PtLi2H2 [I4/mmm, #139] by r2SCAN meta-GGA => room-temperature resistivity 5.0 μΩ-cm
Sn2MgCaO6 [R3, #146] by r2SCAN meta-GGA => mass per unit volume 5.51 g/cc, decomposition energy (negative if stable) 47 meV per atom, crystal binding energy relative to isolated atoms 5.07 eV/atom